First-principles data

DFT (PBEsol) run on TiO2 in the rutile structure with Al on 2 of the Ti sites and 1 O site left vacant in 16 formula units, one quasi-random cell, stress-free, space group Cm, the ideal rutile cell's axes a ≤ b (remark: not checked against measurements; the cell is polar, so this may be a frozen ferroelectric's response; undoped rutile TiO2 comes out much too soft; includes local shifts around the defects) finished: ionic polarization from formal charges = 3.4 μC/cm²
DFT (PBEsol) run on hexagonal GaN (P63mc), wurtzite structure, in shear on (0001) along [2-1-10], other stresses relaxed finished: true shear stress (at 1.4% shear strain) = 1.28 GPa, true shear stress (at 3.5% shear strain) = 3.18 GPa, true shear stress (at 7% shear strain) = 6.24 GPa, true shear stress (at 10.5% shear strain) = 9.12 GPa, true shear stress (at 14% shear strain) = 11.7 GPa, true shear stress (at 17.5% shear strain) = 14.0 GPa
HSE06 on r²SCAN geometries run on amorphous InGaZnO4, Ga atom (neighbours O at 1.87, 1.88, 1.90 and 1.95 Å; nearest metal In at 3.01 Å; 2.47 Å from the defect) at interstitial H (charge +1; as a hydroxyl; nearest metals Ga at 2.5 Å, In at 2.6 Å, In at 2.8 Å, Zn at 2.8 Å and Ga at 2.8 Å) (remark: such values missed their lab check; a learned potential made the glass) finished: quadrupole coupling C_Q of ⁷¹Ga = -25.2 MHz, field-gradient asymmetry η = 0.60
ωB97M-V/SMD//B3LYP-D4 with no outer waters run on neutral complex [Sn(OH)4(H2O)2] in water, distorted octahedral, singlet finished: lowest Wiberg bond order from Sn to hydroxide = 0.59, highest Wiberg bond order from Sn to hydroxide = 0.61, Wiberg bond order from Sn to water = 0.26
r²SCAN-D4//ωB97X-D3(BJ) run on reaction NbCl5(AsH3)(g) + e⁻ → NbCl4(AsH3)⁻(g) + Cl(g) (remark: not checked against measurements) finished: thermochemical threshold energy at 0 K = 0.71 eV
r²SCAN+rVV10 run on perovskite SrTiO3, (110) film clamped to the lattice of BaSnO3, space group Cc, pseudocubic axes a ≤ b (remark: this method missed its lab check; the cell is polar, so this may be a frozen ferroelectric's response; r2SCAN+rVV10 missed a lab check of how strain shifts anatase's soft mode; omits the quantum motion that keeps real SrTiO3 non-polar) finished: soft-mode frequency along a = 87 cm-1, soft-mode frequency along b = 87 cm-1, soft-mode frequency along c = 87 cm-1, soft-mode share of the ionic permittivity along a = 0.18, soft-mode share of the ionic permittivity along b = 0.18, soft-mode share of the ionic permittivity along c = 0.30
LC-ωPBE-D3(BJ)/SMD//B3LYP-D4 run on Si-O bond breaking by the HF/H3O⁺ pair in the water-solvated Si(CH3)3-OSiH3 cluster model of a low-dielectric-constant organosilicate, 3 further explicit waters, etchant at 1 mol/L, its parts already together, direct path with no adduct (remark: this method missed its lab check) finished: Gibbs energy barrier at 25 °C (largest rise from the reactants or any minimum reached first) = 83.8 kJ/mol, log10 of the Eyring rate per bond in s⁻¹ (25 °C, 1 mol/L of preassociated etchant) = -1.9
r²SCAN+rVV10 run on Sn(NMe2)4 adsorbed on bare α-quartz SiO2(0001), closed by siloxane bridges, coverage 0.70 per nm², intact finished: shortest nonbonded distance from adsorbate H to surface O = 2.51 Å, largest change in Sn-N bond length on adsorption = 0.013 Å, largest change in C-H bond length on adsorption = -0.012 Å
HSE06 (relaxed in HSE06) run on interstitial H in amorphous Ga-Zn oxide (Ga:Zn = 1:1), mean over samples, Fermi level at the conduction band minimum, against ½H2 (remark: a learned potential made the glass; the activation energy is too high, to judge by measurements) finished: lowest formation energy plus long-range migration barrier (charge +1) = 0.90 eV
ωB97X-D3(BJ) run on gaseous FeBr2(CO)4⁺, doublet, cation of: dibromotetracarbonyliron finished: smallest C-Fe-C angle = 92 degrees, largest C-Fe-C angle = 173 degrees
PBE0-D3(BJ)//ωB97X-D3(BJ) run on dissociative ionization of gaseous GaBr3(C2H4) into GaBr2(C2H4) + Br⁺ + 2 e⁻ by electron impact (remark: not checked against measurements) finished: thermochemical threshold energy at 0 K = 15.14 eV
r2SCAN meta-GGA run on Si dangling bond (backed by two Si and one O) with added OH near the interface of HfO2 on Si(001), 0.5 Å into the Si from interface 1, the upper (001) face of Si against HfO2 (remark: one site in one model; the site was built around H, so may be tight; a lower structure may be missing; not checked against measurements) finished: passivation reaction energy (negative if exothermic) exchanging atoms with O2 molecules and H2 molecules (Fermi level at mid-gap of Si) = -4.85 eV, passivation reaction energy (negative if exothermic) from H2O, releasing 1/2 H2 (Fermi level at mid-gap of Si) = -2.36 eV
optB88-vdW//rev-vdW-DF2 run on dissociation of adsorbed CCHCH2CHCCH2CH2CHO into adsorbed CCHCH2CCCH2CH2CHO and H on Ru(0001) (remark: the same calculation in rev-vdW-DF2 missed its lab check) finished: activation barrier from the adsorbed reactant = 0.14 eV
r²SCAN+rVV10 on rev-vdW-DF2 geometries run on W(110) (clean surface), ordered monolayer of the carboxylic acid C3H6O2 (R-COOH → RCOO* + ½ H2, R = ethyl), 4.04 molecules per nm², 2 per cell (remark: this kind of calculation missed its lab check; such changes were mostly too negative) finished: change in work function on coating = -2.04 eV
PBE0-D3(BJ)/SMD//B3LYP-D4 with no outer waters and a literature proton hydration energy run on reaction [Cu(C2H3N3)(H2O)5]²⁺ ⇌ [Cu(C2H2N3)(H2O)5]⁺ + H⁺ in aqueous solution, ligand, in any protonation state: 1,2,4-triazole (remark: the same calculation in ωB97M-V/SMD missed its lab check; the method's mean absolute error on like measurements is 4.1 log units) finished: pKa at 25 °C = 6.3
HSE06 hybrid DFT run on isolated F adatom on an unsupported 1T-ZrS2 monolayer (remark: depends on the cell's size; the defect holds the carrier little better than the perfect sheet does; the same atoms are lower as another defect; such values missed their lab check) finished: transition level above valence band (+2/+1) = -0.45 eV, transition level below conduction band (+2/+1) = 2.50 eV, transition level relative to the vacuum level (+2/+1) = -7.56 eV